{"compound": "perovskite BaSnO3", "system": "(001) film at -3% biaxial strain, space group I4/mcm, pseudocubic axes a ≤ b, single domain at 0 K and fixed strain", "method": "DFT (LDA)", "remark": "not checked against measurements", "out-of-plane dielectric constant between fields of ±1 MV/cm": 22.0, "P_ind normal to the film (E = 1 MV/cm) [μC/cm2]": 1.86, "dielectric energy storage density under a field of 1 MV/cm perpendicular to the film [J/cm³]": 0.94}
{"compound": "(Sr, Ta) co-doped anatase TiO₂ (1 Sr_Ti + 2 Ta_Ti in 8 f.u.)", "system": "lowest-energy arrangement identified, zero stress, space group P1, ideal anatase setting with a ≤ b, monodomain, clamped (constant-strain) response at 0 K", "method": "r²SCAN+rVV10 with PBEsol's Born charges and ε∞", "remark": "this method missed its lab check; the cell is polar, so this may be a frozen ferroelectric's response", "differential permittivity along b averaged over fields from −1 to +1 MV/cm": 60.5, "electric-field-induced polarisation at 1 MV/cm along the stiffer of +b and −b [μC/cm2]": 4.78, "dielectric energy density at 1 MV/cm applied in the less easily polarised sense of the b axis [J/cm³]": 2.34, "field-induced polarization at 1 MV/cm along b in the softer sense [μC/cm2]": 5.75, "b-axis energy storage density (ESD) at 1 MV/cm in the softer sense [J/cm³]": 3.01}
{"compound": "rutile TiO₂ with 2 Sc_Ti and 1 V_O per 8-f.u. cell", "system": "lowest-energy configuration found, relaxed at zero stress, space group Imm2, ideal rutile axes a ≤ b, single domain, clamped, 0 K", "method": "r²SCAN+rVV10 with PBEsol's Born charges and ε∞", "remark": "this method missed its lab check; undoped rutile TiO2 comes out much too soft", "large-signal permittivity along c over ±1 MV/cm": 39.2, "P_ind along c (E = 1 MV/cm) [μC/cm2]": 3.38, "energy storage density at 1 MV/cm along c [J/cm³]": 1.69}
{"compound": "(Zn, W) co-doped anatase TiO₂ (1 Zn_Ti + 1 W_Ti in 8 f.u.)", "system": "most stable of the configurations tested, unstressed P-42m structure, axes as in ideal anatase with a ≤ b, single-domain constant-strain values at 0 K", "method": "DFT-PBEsol", "remark": "the same calculation in r2SCAN+rVV10 missed its lab check", "differential permittivity along b averaged over fields from −1 to +1 MV/cm": 52.8, "induced dipole moment per unit volume along b in a 1 MV/cm field [μC/cm2]": 4.58, "energy stored per unit volume in a 1 MV/cm field parallel to b [J/cm³]": 2.26}
{"compound": "rutile TiO₂ with 1 Sc_Ti and 1 H_i per 8-f.u. cell", "system": "lowest-energy configuration found, relaxed to zero stress, space group P1, ideal rutile axes with a ≤ b, single domain at 0 K and constant strain", "method": "r²SCAN+rVV10 with PBEsol's Born charges and ε∞", "remark": "this method missed its lab check; undoped rutile TiO2 comes out much too soft", "large-signal permittivity along c over ±1 MV/cm": 86.9, "induced polarization at 1 MV/cm in the stiffer direction along the c axis [μC/cm2]": 7.58, "energy-storage density W at E = 1 MV/cm (E ∥ c, stiffer polarity) [J/cm³]": 3.76, "polarization change ΔP from 0 to 1 MV/cm along the softer of the ±c directions [μC/cm2]": 7.63, "capacitive energy density at a c-axis field of 1 MV/cm (dielectrically softer polarity) [J/cm³]": 3.80}
{"compound": "(111) SrTiO₃/BaZrO₃ perovskite SL", "system": "3 and 1 cation planes in turn, stress-free, space group R3, pseudocubic axes a ≤ b ≤ c, single domain at 0 K and fixed strain", "method": "r²SCAN+rVV10 with PBEsol's Born charges and ε∞", "remark": "this method missed its lab check; functionals disagree on how polar it is; the cell is polar, so this may be a frozen ferroelectric's response; omits the quantum motion that keeps real SrTiO3 non-polar", "cross-plane relative permittivity ε_r between applied fields of ±1 MV/cm": 190, "polarization induced by 1 MV/cm (normal to the layers, in the stiffer sense) [μC/cm²]": 12.11, "energy density stored at 1 MV/cm (normal to the layers, in the stiffer sense) [J/cm³]": 5.25, "polarization induced by 1 MV/cm (normal to the layers, in the softer sense) [μC/cm²]": 21.33, "energy density stored at 1 MV/cm (normal to the layers, in the softer sense) [J/cm³]": 9.66}
{"compound": "anatase TiO2", "system": "(001) film at +2% biaxial strain, space group I41/amd, the ideal anatase cell's axes a ≤ b, single domain at 0 K and fixed strain", "method": "DFT-PBEsol", "remark": "the same calculation in r2SCAN+rVV10 missed its lab check", "out-of-plane dielectric constant between fields of ±1 MV/cm": 28.2, "P_ind normal to the film (E = 1 MV/cm) [μC/cm2]": 2.41, "dielectric energy storage density under a field of 1 MV/cm perpendicular to the film [J/cm³]": 1.20}
{"compound": "(Zn, Ta) co-doped anatase TiO₂ (2 Zn_Ti + 4 Ta_Ti in 12 f.u.)", "system": "most stable of the configurations tested, unstressed P-1 structure, axes as in ideal anatase with a ≤ b, single-domain constant-strain values at 0 K", "method": "DFT (LDA)", "remark": "the same calculation in r2SCAN+rVV10 missed its lab check", "effective k value along a over ±1 MV/cm": 37.0, "ΔP_a at E = 1 MV/cm [μC/cm2]": 3.19, "stored energy density at 1 MV/cm along a [J/cm³]": 1.59}
{"compound": "rutile TiO2 with 1 Al for Ti and 1 F for O in 8 formula units", "system": "lowest arrangement found, (110) film at -2% biaxial strain, space group Cm, the ideal rutile cell's axes a ≤ b, single domain at 0 K and fixed strain", "method": "r²SCAN+rVV10 with PBEsol's Born charges and ε∞", "remark": "this method missed its lab check; the cell is polar, so this may be a frozen ferroelectric's response; undoped rutile TiO2 comes out much too soft", "out-of-plane dielectric constant between fields of ±1 MV/cm": 86.6, "induced OOP polarization at 1 MV/cm (dielectrically stiffer sense) [μC/cm2]": 6.05, "stored energy density at an out-of-plane field of 1 MV/cm in the stiffer direction [J/cm³]": 2.82}
{"compound": "TiO₂ in the rutile structure with La on 1 of the Ti sites and F on 1 of the O sites in 8 formula units", "system": "lowest-energy configuration found, relaxed to zero stress, space group P1, ideal rutile axes with a ≤ b, single domain at 0 K and constant strain", "method": "DFT-PBEsol", "remark": "the same calculation in r2SCAN+rVV10 missed its lab check; the rutile cell is partly reconstructed; the cell is polar, so this may be a frozen ferroelectric's response; undoped rutile TiO2 comes out much too soft", "large-signal permittivity along c over ±1 MV/cm": 48.3, "induced polarization at 1 MV/cm in the stiffer direction along the c axis [μC/cm2]": 4.15, "energy-storage density W at E = 1 MV/cm (E ∥ c, stiffer polarity) [J/cm³]": 2.07, "polarization change ΔP from 0 to 1 MV/cm along the softer of the ±c directions [μC/cm2]": 4.23, "capacitive energy density at a c-axis field of 1 MV/cm (dielectrically softer polarity) [J/cm³]": 2.12}
{"compound": "Ruddlesden-Popper Ca2SnO4", "system": "stress-free, space group Pbca, the ideal Ruddlesden-Popper cell's axes a ≤ b, single domain at 0 K and fixed strain", "method": "DFT-PBEsol", "remark": "not checked against measurements", "differential permittivity along b averaged over fields from −1 to +1 MV/cm": 14.0, "induced dipole moment per unit volume along b in a 1 MV/cm field [μC/cm2]": 1.15, "energy stored per unit volume in a 1 MV/cm field parallel to b [J/cm³]": 0.58}
{"compound": "Ruddlesden-Popper-type Sr₃Ti₂O₇ with hafnium substituting for 2 of the titanium atoms in 2 formula units", "system": "lowest arrangement found, stress-free, space group Cc, the ideal Ruddlesden-Popper cell's axes a ≤ b, single domain at 0 K and fixed strain", "method": "DFT-PBEsol", "remark": "the same calculation in r2SCAN+rVV10 missed its lab check; the cell is polar, so this may be a frozen ferroelectric's response", "differential permittivity along b averaged over fields from −1 to +1 MV/cm": 53.9, "electric-field-induced polarisation at 1 MV/cm along the stiffer of +b and −b [μC/cm2]": 3.64, "dielectric energy density at 1 MV/cm applied in the less easily polarised sense of the b axis [J/cm³]": 1.77, "field-induced polarization at 1 MV/cm along b in the softer sense [μC/cm2]": 5.73, "b-axis energy storage density (ESD) at 1 MV/cm in the softer sense [J/cm³]": 3.34}
{"compound": "perovskite SrTiO3", "system": "(110) film clamped to the lattice of SrVO3, space group Imm2, pseudocubic axes a ≤ b, single domain at 0 K and fixed strain", "method": "DFT-PBEsol", "remark": "the same calculation in r2SCAN+rVV10 missed its lab check; functionals disagree on whether it's polar; seems to include a switch that may be irreversible; the cell is polar, so this may be a frozen ferroelectric's response; omits the quantum motion that keeps real SrTiO3 non-polar", "out-of-plane dielectric constant between fields of ±1 MV/cm": 267, "induced OOP polarization at 1 MV/cm (dielectrically stiffer sense) [μC/cm2]": 11.92, "stored energy density at an out-of-plane field of 1 MV/cm in the stiffer direction [J/cm³]": 4.75}
{"compound": "TiO₂ in the rutile structure with Ge occupying 1 of the Ti sites in 8 formula units", "system": "(110) film with the in-plane lattice parameters of RuO₂, Cm symmetry, ideal rutile axes ordered a ≤ b, one domain, cell shape and volume fixed, 0 K", "method": "DFT (LDA)", "remark": "the same calculation in r2SCAN+rVV10 missed its lab check; for one orientation of the dopants; the cell is polar, so this may be a frozen ferroelectric's response; undoped rutile TiO2 comes out much too soft", "out-of-plane dielectric constant between fields of ±1 MV/cm": 131, "induced OOP polarization at 1 MV/cm (dielectrically stiffer sense) [μC/cm2]": 10.23, "stored energy density at an out-of-plane field of 1 MV/cm in the stiffer direction [J/cm³]": 4.54}
{"compound": "perovskite-type SrHfO₃", "system": "equilibrium Pnma lattice, pseudocubic a, b, c from shortest to longest, single domain under constant strain at 0 K", "method": "DFT-PBEsol", "remark": "not checked against measurements", "effective k value along a over ±1 MV/cm": 31.4, "ΔP_a at E = 1 MV/cm [μC/cm2]": 2.69, "stored energy density at 1 MV/cm along a [J/cm³]": 1.34}
{"compound": "Ca₃Zr₂O₇ (Ruddlesden-Popper)", "system": "(001) film at +2% biaxial strain, space group Cmc21, the ideal Ruddlesden-Popper cell's axes a ≤ b, single domain at 0 K and fixed strain", "method": "r²SCAN+rVV10 with PBEsol's Born charges and ε∞", "remark": "not checked against measurements", "out-of-plane dielectric constant between fields of ±1 MV/cm": 19.6, "P_ind normal to the film (E = 1 MV/cm) [μC/cm2]": 1.64, "dielectric energy storage density under a field of 1 MV/cm perpendicular to the film [J/cm³]": 0.82}